First-principles data

DFT-r2SCAN predicts that orthorhombic Ca₂PdCuN₂ (Pmmm, orthorhombic) has a ρ_calc of 4.848 g cm⁻³, an average nearest-neighbor distance of 2.086 Å, a unit-cell edge length a of 3.664 Å, a b-axis lattice constant of 3.814 Å, a lattice constant c of 6.817 Å and a ⟨d⟩ from the Pd site to its 2 NNs of 1.907 Å.

DFT-r2SCAN gives RbMg4SbBi2 (P4/mmm) a ρ_calc of 4.660 g cm⁻³, an average nearest-neighbor distance of 3.045 Å, a unit-cell edge length a of 4.762 Å, a lattice constant c of 11.35 Å and a ⟨d⟩ from the Rb site to its 20 NNs of 4.379 Å.

DFT-r2SCAN gives InAlO3 (R-3) a ρ_calc of 6.000 g cm⁻³, an average nearest-neighbor distance of 1.934 Å, a unit-cell edge length a of 5.095 Å, a lattice constant c of 14.02 Å and a ⟨d⟩ from the In site to its 6 NNs of 2.191 Å.

DFT-HSE06 gives Sc2Al3AgSe8 (Imm2) a ρ_calc of 4.642 g cm⁻³, an average nearest-neighbor distance of 2.497 Å, a unit-cell edge length a of 7.641 Å, a b-axis lattice constant of 7.699 Å, a lattice constant c of 11.07 Å and an average distance from Sc to its 4 nearest neighbors of 2.656 Å.

DFT-r2SCAN predicts that cubic In₈Bi₇P (F4̄3m, cubic) has a ρ_calc of 6.812 g cm⁻³, an average nearest-neighbor distance of 2.820 Å, a unit-cell edge length a of 13.30 Å, an average distance from P to its 4 nearest neighbors of 2.673 Å and an average distance from Bi to its 4 nearest neighbors of 2.912 Å.

DFT-r2SCAN predicts that cubic CoRh₇ (Fm3̄m, cubic) (remark: not the ground state) has a ρ_calc of 11.98 g cm⁻³, an average nearest-neighbor distance of 2.673 Å, a unit-cell edge length a of 7.561 Å and a ⟨d⟩ from the Rh site to its 12 NNs of 2.673 Å.

DFT-r2SCAN gives orthorhombic Ti₂SnGeO₈ (Cmmm, orthorhombic) a ρ_calc of 5.419 g cm⁻³, an average nearest-neighbor distance of 1.934 Å, a unit-cell edge length a of 6.500 Å, a b-axis lattice constant of 6.527 Å, a lattice constant c of 5.996 Å and a ⟨d⟩ from the Ti site to its 6 NNs of 1.965 Å.

DFT-r2SCAN gives trigonal MgLaCu₂Zn₂ (P3̄m1, trigonal) a ρ_calc of 6.248 g cm⁻³, an average nearest-neighbor distance of 2.670 Å, a unit-cell edge length a of 4.299 Å, a lattice constant c of 6.991 Å and a ⟨d⟩ from the Cu site to its 10 NNs of 2.844 Å.

DFT-r2SCAN predicts that InAl4Sb5 (I-4) has a ρ_calc of 4.530 g cm⁻³, an average nearest-neighbor distance of 2.689 Å, a unit-cell edge length a of 9.876 Å, a lattice constant c of 6.250 Å and a ⟨d⟩ from the In site to its 4 NNs of 2.825 Å.

DFT-r2SCAN gives monoclinic CaNa₂SiSTe₃ (Cm, monoclinic) a ρ_calc of 3.822 g cm⁻³, an average nearest-neighbor distance of 2.539 Å, a unit-cell edge length a of 7.506 Å, a b-axis lattice constant of 11.11 Å, a lattice constant c of 6.408 Å and a β angle of the conventional unit cell of 120.6 °.

DFT-r2SCAN gives trigonal In₂AlAs₃ (P3m1, trigonal) a ρ_calc of 5.023 g cm⁻³, an average nearest-neighbor distance of 2.545 Å, a unit-cell edge length a of 4.215 Å, a lattice constant c of 10.34 Å and a ⟨d⟩ from the As site to its 4 NNs of 2.584 Å.

DFT-r2SCAN predicts that monoclinic ordered ZnS₀.₂₅Te₀.₇₅ (Cm, monoclinic) has a ρ_calc of 5.373 g cm⁻³, an average nearest-neighbor distance of 2.491 Å, a unit-cell edge length a of 13.90 Å, a b-axis lattice constant of 4.206 Å, a lattice constant c of 7.267 Å and a β angle of the conventional unit cell of 100.2 °.

DFT-r2SCAN gives tetragonal Sn₅C (I4̄m2, tetragonal) a ρ_calc of 5.963 g cm⁻³, an average nearest-neighbor distance of 2.572 Å, a unit-cell edge length a of 4.228 Å, a lattice constant c of 18.87 Å and a ⟨d⟩ from the Sn site to its 4 NNs of 2.705 Å.

DFT-r2SCAN gives tetragonal Ti₂AgH₂ (I4/mmm, tetragonal) a ρ_calc of 6.190 g cm⁻³, an average nearest-neighbor distance of 2.089 Å, a unit-cell edge length a of 2.899 Å, a lattice constant c of 13.13 Å and a ⟨d⟩ from the Ag site to its 8 NNs of 2.908 Å.

DFT-HSE06 predicts that monoclinic Pb₃STeSe (C2/m, monoclinic) has a ρ_calc of 7.918 g cm⁻³, an average nearest-neighbor distance of 3.064 Å, a unit-cell edge length a of 22.82 Å, a b-axis lattice constant of 4.398 Å, a lattice constant c of 7.625 Å and a β angle of the conventional unit cell of 109.5 °.

r²SCAN+D3(BJ) predicts that trigonal Al₂Si (P3̄m1, trigonal) has a ρ_calc of 2.486 g cm⁻³, an average nearest-neighbor distance of 2.521 Å, a unit-cell edge length a of 3.773 Å, a lattice constant c of 4.447 Å and a ⟨d⟩ from the Si site to its 6 NNs of 2.521 Å.